DFT results

Formula  Symmetry  Case  Theory  Remark  Result  experiment
SrRuO3  I4/mcm  -  DFT-PBE  -  ρ 6.322 g cm⁻³; average nearest-neighbor distance ⟨d<sub>NN</sub>⟩ 2.116 Å; lattice parameter along the a axis 5.560 Å; length of lattice vector c 8.045 Å; minimum nearest-neighbour distance for Ru 2.000 Å  SrRuO3 (orthorhombic, Pnma): density = 6.484 g/cm³
CsGeClI2  Pmmm  -  DFT-HSE06  -  theoretical min. direct gap 2.601 eV  -
TiGeO<sub>4</sub>  P-4m2, no. 115  under 8 GPa  mBJ  -  theoretical min. direct gap 3.850 eV  -
grattarolaite (Fe<sub>3</sub>PO<sub>7</sub>)  -  under biaxial strain of -2.25% in the (0001) plane  PET-OMat-S (machine-learned potential)  not the ground state  lowest ω<sub>opt</sub>(Γ) (< 0 if imaginary) -40.70 cm-1  -
CdZn<sub>4</sub>S<sub>4</sub>Se  R3m, no. 160  under biaxial strain of +0.75% in the (0001) plane  DFT-PBEsol  -  out-of-plane strain ε<sub>⊥</sub> for the (0001) orientation -0.505 %  -
TiSi<sub>2</sub>O<sub>6</sub>  C222, no. 21  under biaxial strain of -1% in the (001) plane  rigid-ion Morse (force field)  -  atomic volume 15 A^3/atom  -
Ba4Se3S5  P1  -  MACE-MPA-0 (machine-learned potential)  -  formation energy -1.4 eV atom⁻¹  -
TiTa2Nb2N5  R3m  -  PET-OMat-S (machine-learned potential)  -  shear modulus (VRH average) 83.71 GPa; E<sub>Hill</sub> 228.0 GPa; C<sub>11</sub> 382.3 GPa; C<sub>12</sub> 164.5 GPa; C<sub>13</sub> 265.8 GPa; C<sub>33</sub> 336.0 GPa  -
ferroelectric lithium niobate  -  under 1.5 GPa  DFT-PBEsol  -  volumetric change -1.262 %  -
CuNi<sub>2</sub>O<sub>4</sub>  Fd-3m, no. 227  under biaxial strain of -0.8% in the (001) plane  DFT-PBEsol  -  ρ 6.183 g cm⁻³; average nearest-neighbor distance ⟨d<sub>NN</sub>⟩ 1.914 Å; min. O–1NN distance 1.911 Å; longest center-to-vertex distance in the O coordination polyhedron 1.934 Å  -
B2 KCl  Pm-3m  on the lattice of TlCl  GW (G0W0 from PBE)  -  theoretical min. direct gap 7.848 eV  unstrained KCl (NaCl type, Fm-3m): band gap = 8.5 eV
AgYOS  Pmm2, no. 25  -  SevenNet-0+D3(BJ) (machine-learned potential)  -  atomic volume 19 A^3/atom  -
Pb<sub>2</sub>ZrRuO<sub>6</sub>  C2/m, no. 12  -  SevenNet-0 (machine-learned potential)  without LO-TO splitting  top zone-centre optical mode 677 cm-1  -
BiPN<sub>2</sub>F<sub>2</sub>  -  free-standing 2D crystal  HSE06+D3(BJ)  -  theoretical min. direct gap 3.713 eV  -
wurtzite zinc sulfide  P6<sub>3</sub>mc, no. 186  initial structure: wurtzite  DFT-r2SCAN  doubtful: it includes the strain energy of another functional's geometry  ΔE relative to P63mc (form 1) 0.91 meV/atom  -
BiSc<sub>3</sub>SeTe<sub>5</sub>  -  free-standing 2D crystal  HSE03  doubtful  IP 5.3 eV  -